First-principles data

formula, system, theory, remark, log10 of the pseudo-first-order rate constant (s⁻¹) for reaction of a free site with the gas at 1 Torr and 100 °C, log10 of the pseudo-first-order rate constant (s⁻¹) for reaction of a free site with the gas at 1 Torr and 200 °C, log10 of the pseudo-first-order rate constant (s⁻¹) for reaction of a free site with the gas at 1 Torr and 300 °C, log10 of the pseudo-first-order rate constant (s⁻¹) for reaction of a free site with the gas at 1 Torr and 400 °C
silicon (111) surface with one Si–H bond per top-layer atom, "reaction Si-H* + AlMe3 → Si-AlMe2* + CH4 (ligand exchange on a hydrogen-ended surface), lateral cell size 1.15 nm²", transition-state theory on RPBE//r2SCAN+rVV10, not checked against measurements, -18.5, -14.6, -12.0, -10.1